Computed values

Crystal	Symmetry	Case	Theory	Result
Y2BiO2	I4/mmm	+2.4% uniaxial strain along [100]	LDA	density of states within about 0.2 eV of the Fermi energy 0.120 states/eV per atom; uniaxial stress σ (positive in tension) 2.126 GPa
Ti₂Co₃Al	P4/mmm	under biaxial strain of -0.75% in the (001) plane	TM	density of states within about 0.2 eV of the Fermi energy 0.476 states/eV per atom; spin polarization around the Fermi energy 73.38 %; largest local magnetic moment (spin contribution) 1.043 μB
Ca2HfNbSe6	P4/mmm	on the lattice of Sr2HfNbSe6	GGA-PBEsol	density of states within about 0.2 eV of the Fermi energy 0.336 states/eV per atom
MgCoFe₂B	P4/mmm	-	r²SCAN	density of states within about 0.2 eV of the Fermi energy 0.922 states/eV per atom; spin polarization around the Fermi energy -62.13 %; largest local magnetic moment (spin contribution) 2.490 μB
β-Sn	-	sheared by +4.5% between the [110] and [001] axes	mTASK	density of states within about 0.2 eV of the Fermi energy 0.403 states/eV per atom; average v_F 14.47 10⁵ m/s
V₃Se₂Te₄	P3m1	same cell size and shape as Mo₃Se₂Te₄	r²SCAN+D3(BJ)	density of states within about 0.2 eV of the Fermi energy 0.185 states/eV per atom; spin polarization around the Fermi energy -1.85 %; largest local magnetic moment (spin contribution) 1.245 μB
ScNi2Pt2Au	Imm2	+2.4% biaxial strain in the (001) plane	r²SCAN	density of states within about 0.2 eV of the Fermi energy 0.760 states/eV per atom; average in-plane stress (σ_xx + σ_yy)/2 (tensile > 0) 5.962 GPa
Ti₄Mo₃	Cm	-	HSE	density of states within about 0.2 eV of the Fermi energy 0.741 states/eV per atom